{"formula": "SiO2(001) (I-42d)/cubic BAs(110) junction", "xc": "r2SCAN+rVV10 with HSE06 band edges", "valence-band offset (SiO2 minus BAs) [eV]": -4.44, "conduction-band offset (SiO2 minus BAs) [eV]": 1.63}
{"formula": "Mg3Zn on a ZrO2 substrate", "xc": "r2SCAN with HSE06 band edges", "remark": "a learned potential made the glass; doubtful", "p-type SBH [eV]": 4.384}
{"formula": "tetragonal Sr2TiO4(001) on a tetragonal CdZnTe2(001) [zincblende (100)] substrate", "xc": "r2SCAN+rVV10", "interfacial work of separation [J/m²]": 0.78, "shortest interatomic distance across the interface [angstrom]": 1.90, "interface dipole potential step ΔV [eV]": -2.49}
{"formula": "Fd-3m LaRh2(100) on P21/c La2Si2O7(011)", "xc": "r2SCAN+rVV10 with HSE06 band edges", "remark": "this method failed a lab check: a barrier's change between two metals on one substrate", "n-type SBH [eV]": 2.25, "p-type SBH [eV]": 4.69}
{"formula": "crystalline W3MoN4 on amorphous ZrO2 with 2 O/nm² between them", "xc": "DFT-r2SCAN", "remark": "a learned potential made the glass", "Φ_m,vac (separated metal slab) [eV]": 5.027, "unrelaxed work of separation [J/m²]": 3.450}
{"formula": "Hf0.9In0.1O1.95 on GaN", "xc": "dielectric-dependent PBE0", "remark": "a learned potential made the glass", "theoretical insulator band gap [eV]": 5.701}
{"formula": "cubic HfB12(111) on a hexagonal BaAl2O4(0001) substrate", "xc": "r2SCAN+rVV10", "shortest interatomic distance across the interface [angstrom]": 1.40, "interface dipole potential step ΔV [eV]": 4.85}
{"formula": "Ba(110)/B-terminated ScB2(0001)", "xc": "r2SCAN+rVV10", "interfacial work of separation [J/m²]": 2.99, "work of adhesion W_ad (at most 2γ_metal) [J/m²]": 0.80, "contact angle (CA) [deg]": 0, "equilibrium interfacial distance d_0 [angstrom]": 2.29}
{"formula": "TiRu contact to 3C-SiC(110)", "xc": "r2SCAN with HSE06 band edges", "remark": "this method failed its lab check", "n-type SBH [eV]": 0.08, "p-type SBH [eV]": 2.14}
{"formula": "crystalline AlNi on an Al2O3 substrate", "xc": "r2SCAN with HSE06 band edges", "remark": "a learned potential made the glass; doubtful", "p-type SBH [eV]": 4.092}
{"formula": "cubic LaMg2(100) on a tetragonal IrO2(110) substrate", "xc": "r2SCAN+rVV10", "interfacial work of separation [J/m²]": 4.62, "shortest interatomic distance across the interface [angstrom]": 1.96, "contact potential across the interface [eV]": -3.06}
{"formula": "Ca0.7Al0.3O0.99N0.11 on GaN", "xc": "dielectric-dependent PBE0", "remark": "a learned potential made the glass", "theoretical insulator band gap [eV]": 4.635}
{"formula": "cubic PrMg(110) on an orthorhombic GeSe(001) substrate", "xc": "r2SCAN+rVV10", "shortest interatomic distance across the interface [angstrom]": 2.63, "interface dipole potential step ΔV [eV]": -0.83}
{"formula": "CaSn3 contact to SiGe(110)", "xc": "DFT-r2SCAN", "energy per unit interface area [J/m²]": 0.51}
{"formula": "Si0.53125Ge0.46875/Si0.375Ge0.625 on Si(001)", "xc": "HSE06 + SOC", "conduction-band offset (Si0.375Ge0.625 minus Si0.53125Ge0.46875) [eV]": 0.062, "valence-band offset (Si0.53125Ge0.46875 minus Si0.375Ge0.625) [eV]": -0.169, "theoretical bandgap of Si0.53125Ge0.46875 [eV]": 0.799, "theoretical bandgap of Si0.375Ge0.625 [eV]": 0.693}
{"formula": "Si→C substitution at the NiSi2/Si(111) interface (type B)", "case": "1.95×10¹⁴/cm²", "xc": "DFT-HSE06", "remark": "another sort of site lies lower; a lone dopant may differ; an idealized interface; the same calculation in r2SCAN failed its lab check", "site energy w.r.t. the main interface site (substitutional, bulk-like Si) [eV]": 0.00, "E(Si site, 3rd atomic layer of Si) − E(main interface site) [eV]": 0.04, "relative energy (Si site in the 2nd Si atomic layer vs. main interface site) [eV]": 0.02, "ΔE vs. main interface site (Si site, atomic layer 1 of Si) [eV]": 0.00, "relative energy (Si site in bulk-like NiSi2 vs. main interface site) [eV]": 2.19}